DFT results

DFT-r2SCAN gives Fe on C's site in 3C-SiC in F-43m a number of unpaired electrons in the +3 charge state of 3, a number of unpaired electrons in the +2 charge state of 2, a number of unpaired electrons in the +1 charge state of 1, a number of unpaired electrons in the 0 charge state of 0.0, a local magnetic moment on the Fe atom in charge state +3, within its PAW sphere of 2.38 μ_B and a local magnetic moment on the Fe atom in charge state +2, within its PAW sphere of 1.92 μ_B.

DFT-r2SCAN gives Ce on In's site in bixbyite In2O3 in Ia-3 (on the 24d site with 6 O neighbours at a mean 2.19 Å) a number of unpaired electrons in the +1 charge state of 0.0 and a number of unpaired electrons in the 0 charge state of 1.

r²SCAN+rVV10 predicts that B_Se in 2H-Se₂W has a number of unpaired electrons in the 0 charge state of 1, a number of unpaired electrons in the -1 charge state of 0.0 and a local magnetic moment on the B atom in charge state 0, within its PAW sphere of 0.05 μ_B.

DFT-r2SCAN predicts that P on F's site in CaF2 in Fm-3m has a number of unpaired electrons in the +6 charge state of 0.0, a number of unpaired electrons in the +4 charge state of 0.0, a number of unpaired electrons in the +2 charge state of 0.0, a number of unpaired electrons in the +1 charge state of 1, a number of unpaired electrons in the 0 charge state of 0.0 and a number of unpaired electrons in the -1 charge state of 1.

DFT-r2SCAN predicts that Moᵢ in ordered In₀.₁₂₅Al₀.₈₇₅N in Cm, monoclinic (alloy with an ordered atomic arrangement) (remark: the spin is unsure; a lower state may be missing) has a number of unpaired electrons in the +3 charge state of 3, a number of unpaired electrons in the +2 charge state of 2, a number of unpaired electrons in the +1 charge state of 1, a number of unpaired electrons in the 0 charge state of 0.0, a local magnetic moment on the Mo atom in charge state +3, within its PAW sphere of 2.17 μ_B and a local magnetic moment on the Mo atom in charge state +2, within its PAW sphere of 1.46 μ_B.

DFT-r2SCAN predicts that As_Mg in normal spinel Al₂MgO₄ has a number of unpaired electrons in the +3 charge state of 0.0, a number of unpaired electrons in the +1 charge state of 0.0, a number of unpaired electrons in the 0 charge state of 1, a number of unpaired electrons in the -1 charge state of 0.0 and a local magnetic moment on the As atom in charge state 0, within its PAW sphere of 0.41 μ_B.

r²SCAN+rVV10 gives interstitial Ni in wurtzite CdS in P63mc (remark: a lower state may be missing) a number of unpaired electrons in the +2 charge state of 2, a number of unpaired electrons in the +1 charge state of 1, a number of unpaired electrons in the 0 charge state of 0.0, a local magnetic moment on the Ni atom in charge state +2, within its PAW sphere of 1.36 μ_B and a local magnetic moment on the Ni atom in charge state +1, within its PAW sphere of 0.83 μ_B.

r²SCAN+rVV10 gives Sb_In in ordered In₀.₇₅Al₀.₂₅As in P4̄3m, cubic (alloy with an ordered atomic arrangement) a number of unpaired electrons in the +2 charge state of 0.0, a number of unpaired electrons in the +1 charge state of 1, a number of unpaired electrons in the 0 charge state of 0.0 and a local magnetic moment on the Sb atom in charge state +1, within its PAW sphere of 0.08 μ_B.